Calculated properties

formula & symmetry & case & theory & volume per atom [Å³ per atom] \\
\hline
Sc4Pt2CoNi & R-3m & at 8 GPa & PET-OMAD-S (machine-learned potential) & 15.3 \\